Simulation summary

BiVO$_4$ in C2, (100)-oriented surface, 9.5-Å-thick slab; PBEsol; surface energy γ 0.43 J m-2
Sc$_5$In$_2$Al in I4/mmm, (100)-oriented surface, 8.9-Å-thick slab; PBEsol; surface energy γ 1.22 J m-2
YAgSe$_2$ in P$\bar{3}$m1, (10$\bar{1}$0)-oriented surface, 13.9-Å-thick slab; HISS (remark: doubtful: it includes the strain energy of another functional's geometry); surface energy γ 0.60 J m-2
LaHfAu$_2$Ga$_2$ in P$\bar{6}$m2, (11$\bar{2}$0)-oriented surface, 4.4-Å-thick slab; MACE-MPA-0 (machine-learned potential); surface energy γ 1.08 J m-2
ZrGe$_3$ in Cmcm, (001)-oriented surface, 9.6-Å-thick slab; HISS (remark: doubtful: it includes the strain energy of another functional's geometry); surface energy γ 1.17 J m-2
AuSn$_2$Sb in R3m, (11$\bar{2}$0)-oriented surface, 4.1-Å-thick slab; HSEsol (remark: doubtful: it includes the strain energy of another functional's geometry); surface energy γ 0.47 J m-2
Sc6RuP2 in P-62m, (10-10) surface, 12.4 Å film; HSEsol+SOC (remark: doubtful: it includes the strain energy of another functional's geometry); surface energy γ 0.95 J m-2
CrRh2Te4 in C2/m, (110) surface, 11.3 Å film; PBEsol; surface energy γ 0.78 J m-2
chalcopyrite CuBSe$_2$, (110)-oriented surface, 3.7-Å-thick slab; HISS (remark: doubtful: it includes the strain energy of another functional's geometry); surface energy γ 0.23 J m-2
Ta$_2$Nb$_2$CN in P3m1, (11$\bar{2}$0)-oriented surface, 9.3-Å-thick slab; r2SCAN; surface energy γ 3.17 J m-2
RbSbS2 in P-1, (001) surface, 11.5 Å film; HSE06; surface energy γ 0.11 J m-2
Mg4NiCu in P4/mcc, (101) surface, 6.0 Å film; HSE06 (remark: doubtful: it includes the strain energy of another functional's geometry); surface energy γ 1.03 J m-2
La$_5$Cu$_4$Zn in P4/mmm, (110)-oriented surface, 5.1-Å-thick slab; MACE-MPA-0 (machine-learned potential); surface energy γ 0.62 J m-2
Fe$_4$PtPd$_2$Ni$_3$ in P4mm, (110)-oriented surface, 5.5-Å-thick slab; r2SCAN; surface energy γ 2.09 J m-2
alpha-cristobalite SiO$_2$, (001)-oriented surface, 7.0-Å-thick slab; r²SCAN-L; surface energy γ 2.13 J m-2; vs expt.: SiO2 (phase not stated): mean surface energy = 0.307 J/m² (silica)
Y3Rh2In in P4/mmm, (110) surface, 4.8 Å film; vdW-DF2 (remark: doubtful: it includes the strain energy of another functional's geometry); surface energy γ 0.78 J m-2
ScHf$_3$C$_2$S$_2$ in P3m1, (11$\bar{2}$0)-oriented surface, 5.0-Å-thick slab; PBEsol; surface energy γ 2.52 J m-2
SrRuAgP in P4/nmm, (100)-oriented surface, 7.9-Å-thick slab; r²SCAN+rVV10 (remark: doubtful: it includes the strain energy of another functional's geometry); surface energy γ 1.34 J m-2
Y$_2$PdGa in Fm$\bar{3}$m, (110)-oriented surface, 5.0-Å-thick slab; LDA; surface energy γ 1.15 J m-2
InAl$_2$N$_3$ in Cc, (010)-oriented surface, 14.6-Å-thick slab; LDA (remark: doubtful: it includes the strain energy of another functional's geometry); surface energy γ 2.15 J m-2
InGa$_4$Sb$_5$ in Imm2, (100)-oriented surface, 6.6-Å-thick slab; HSE06 (remark: doubtful: it includes the strain energy of another functional's geometry); surface energy γ 0.53 J m-2
BaNiSnGe$_2$ in I4mm, (100)-oriented surface, 4.6-Å-thick slab; SevenNet-0 (machine-learned potential); surface energy γ 0.42 J m-2
Bi$_2$Se$_2$Te in Immm, (100)-oriented surface, 10.6-Å-thick slab; PET-OMat-S+D3(BJ) (machine-learned potential); surface energy γ 0.61 J m-2
TiNb$_2$Mo in F$\bar{4}$3m, (110)-oriented surface, 9.1-Å-thick slab; LDA (remark: doubtful: it includes the strain energy of another functional's geometry); surface energy γ 2.39 J m-2
CaYAuGe in F-43m, (110) surface, 10.1 Å film; r²SCAN+SOC; surface energy γ 0.82 J m-2
In$_2$Al$_2$PAs$_3$ in P3m1, (11$\bar{2}$0)-oriented surface, 10.3-Å-thick slab; WC (remark: doubtful: it includes the strain energy of another functional's geometry); surface energy γ 0.55 J m-2
Sc$_2$ZrN$_2$ in R$\bar{3}$m, (11$\bar{2}$0)-oriented surface, 11.2-Å-thick slab; HSEsol (remark: doubtful: it includes the strain energy of another functional's geometry); surface energy γ 2.29 J m-2
GdPt$_2$Si$_2$ in P4/nmm, (100)-oriented surface, 4.2-Å-thick slab; HSE06 (remark: doubtful: it includes the strain energy of another functional's geometry); surface energy γ 1.51 J m-2
pyrite-type GeN2 in Pa-3, (001) surface, 7.0 Å film; LDA (remark: doubtful: it includes the strain energy of another functional's geometry); surface energy γ 2.09 J m-2
PtPdTe$_2$Se$_2$ in Pc, (010)-oriented surface, 13.0-Å-thick slab; HSE06 (remark: doubtful: it includes the strain energy of another functional's geometry); surface energy γ 0.14 J m-2
MgZnO2 in Pmc21, (010) surface, 5.6 Å film; rigid-ion Morse (force field); surface energy γ 1.21 J m-2
Mo$_2$Ru$_3$Ni in P3m1, (11$\bar{2}$0)-oriented surface, 4.1-Å-thick slab; PBEsol; surface energy γ 2.99 J m-2